First-principles data

Compound	Symmetry	Functional	Remark	Net moment [μB/atom]	lab value
Y$_3$InB	Pm$\bar{3}$m	PBE	-	0.00	-
BaCr2F7	Cc	r2SCAN	-	0.00	-
Cs$_2$Rb$_2$IrO$_4$	C2/m	r2SCAN	-	0.00	-
Cs$_2$LiScCl$_6$	R$\bar{3}$m	PBE	-	0.00	-
Cs$_2$TiO$_3$	Cmcm	HSE06	-	0.00	-
U$_3$Hf$_9$Re$_2$	P6$_3$/mmc	r2SCAN	the magnetic order is undecided	0.41	-
CeB$_2$	P6/mmm	r2SCAN	-	0.00	-
HfB$_2$	R$\bar{3}$m	PBE	-	0.00	-
Fe3(PO4)2	P21/c	HSE06	-	0.00	-
SrLaMnN$_4$	P2$_1$/m	r2SCAN	-	0.00	-
ordered Na$_{0.5}$Li$_{0.5}$BeN	C222$_1$	r2SCAN+rVV10	-	0.00	-
KCoSi$_2$O$_6$	C2/c	r2SCAN	-	0.00	-
LiLuMgSe$_3$	R3m	r2SCAN+rVV10	-	0.00	-
Y(NH2)Te	Pnma	r2SCAN+rVV10	-	0.00	-
cryolite-type Na$_3$MnF$_6$	-	r2SCAN+U+rVV10	the magnetic order is undecided	0.40	-
BiFeO$_3$	P4mm	r2SCAN+U	-	0.00	BiFeO3 (perovskite): saturation moment per atom 0.01 μB (in a saturating field, 5 K, weak ferromagnetism of canted antiferromagnet, epitaxial film, SQUID magnetometry)
I$_4$O$_{10}$	P$\bar{1}$	r2SCAN+D4	-	0.00	-
TlGaO$_2$	Ima2	r2SCANh	-	0.00	-
Ba$_5$Ti$_3$O$_{11}$	Imm2	r2SCAN	-	0.00	-
Ba$_7$Co$_2$O$_{10}$	I4/mmm	r2SCAN	-	0.00	-
TaON	Pca21	r2SCAN	-	0.00	-
Zr3Ti3B2S4	P3m1	r2SCAN	-	0.00	-
GdAsSe	P4/nmm	r2SCAN	-	0.00	-
TmCr(BO$_3$)$_2$	R$\bar{3}$	PBE	4f moments left out	0.00	-
RbFeO(SO$_4$)	P2$_1$	HSE06	-	0.00	-
Sr$_2$MnFeSn$_2$	P4/nmm	r2SCAN	-	0.00	-
SrFeBO$_4$	P6$_3$	r2SCAN+U	-	0.00	-
MgNiAl$_4$S$_8$	R3m	r2SCAN	-	0.00	-
Ti3Re3BeSi2	P-62m	PBE	-	0.00	-
InPaF6	P-6	r2SCAN	-	0.00	-
AuBr	P4$_2$/ncm	r2SCAN	-	0.00	-
GdZnGa	P6$_3$mc	r2SCAN	-	0.00	-